* Li₂CrO₃ [Cmc2₁, no. 36]: r2SCAN+U bulk elastic modulus 75 GPa
* Hf₃InN [Cmcm, no. 63]: r²SCAN bulk elastic modulus 149 GPa
* Ga₃GeSbSiSe₃ [P2₁, no. 4]: r2SCANh ΔHf -0.41 eV atom⁻¹
* Sr3WO6 [P21/c]: HSE06 calculated direct gap Eg^dir 4.61 eV